Formula	Symmetry	Functional	Density ρ [g/cc]	Mean nearest-neighbour distance [Å]	Lattice parameter a [Å]	Cell parameter along the c axis [Å]	Average S-site bond length (4 nearest neighbors) [Å]
Al2CS	No. 122	r²SCAN	2.682	2.059	5.009	9.676	2.378